Computed values

The etch step (*Ge)2(*GeH)Ge(SH) + H2O(g) → (*Ge)2(*GeH)Ge(OH) + H2S(g) (H2O replacing SH) on Ge(100)-(2×1), with one SH and one H on each dimer, and every SH on the same side of the row (at a site where one Ge atom starts bonded to S at 2.26, Ge at 2.45, Ge at 2.46, Ge at 2.50 Å, 1.28 nm² cell) was studied in r²SCAN+rVV10, where its new germanium–oxygen bond length in the product equals 1.79 angstrom.